Computed values

Compound & Case & Theory & Remark & Energy relative to its polar form at -2 V/nm [meV per 10-atom cell] & Energy relative to its polar form at -1 V/nm [meV per 10-atom cell] & Energy relative to its polar form at -0.4 V/nm [meV per 10-atom cell] & Energy relative to its polar form at 0 V/nm [meV per 10-atom cell] & Energy relative to its polar form at 0.4 V/nm [meV per 10-atom cell] & Energy relative to its polar form at 1 V/nm [meV per 10-atom cell] \\
\hline
CuInP2S6-type monolayer of CuInP2Se6 at the transition state of uniform reversal with its dipole opposite to the polar form's & the polar form is taken with its dipole pointing up, in an applied vertical field D/ε0, positive upward, atoms held fixed & GGA-PBEsol & not checked against measurements & 48.31 & 55.48 & 59.86 & 62.80 & 65.76 & 70.25 \\